First-principles data

When a surface Ru atom (bonded to H, 6 Al and 4 Ru, and to C of the adsorbate; 0.1 Å above the adsorbate-free surface's top heavy atom; one of 2 alike) beside intact adsorbed Sn(NMe2)4 on bare RuAl(110) (coverage 1.00 per nm²) is calculated with PBEsol ΔSCF on r2SCAN+rVV10 geometries (remark: its lab check passed, but had no case like this; partly dissociated, with a bond stretched by over 18%; its calibration, in a metal, may not carry over; at best metastable, as a reacted form is lower), the binding energy Eb of the ruthenium 3d5/2 level with respect to the Fermi energy after calibration to one experimental line is 278.74 eV. We ran r2SCAN ΔSCF on r2SCAN+rVV10 geometries on a surface Ru atom (bonded to 9 Ru, and to In of the adsorbate; level with the adsorbate-free surface's top heavy atom; one of 3 alike) beside reacted InCl3 (split into ClIn (on Ru) and 2 × Cl (on Ru)) on adsorbate-free Ru (0001) facet (coverage 0.99 per nm²) (remark: its lab check passed, but had no case like this; other products may be lower) and found that its binding energy Eb of the ruthenium 3d5/2 level with respect to the Fermi energy after calibration to one experimental line is 279.61 eV, its binding energy offset of the ruthenium 3d5/2 photoemission peak from the substrate's own peak is -0.38 eV, its initial-state contribution to the Ru 3d5/2 core-level shift relative to the substrate peak is -0.34 eV and its final-state component of the Ru 3d5/2 CLS (referenced to the substrate line) is -0.04 eV.